First-principles data

1. Fe4C (P-43m): PBE (remark: doubtful) density of states within about 0.2 eV of the Fermi level 0.981 states/eV per atom
2. CuSbS₂ (R3m): PBEsol density of states within about 0.2 eV of the Fermi level 0.546 states/eV per atom, mean Fermi velocity 4.813 10⁵ m/s